DFT results

Compound, Space group, Method, Result
Tl₂NpI₂Cl₄, "C2/m, No. 12", r2SCAN+rVV10, electron mass (at 4° from a) 6.5 m_e; electron mass (along b) 11 m_e; electron mass (at 4° from the normal to the ab plane) 16 m_e
La₆PdCl₁₁, "C2/m, No. 12", r2SCAN+rVV10, electron mass (at 2° from c) 0.75 m_e; electron mass (at 2° from the normal to the bc plane) 6.4 m_e; electron mass (along b) 9.8 m_e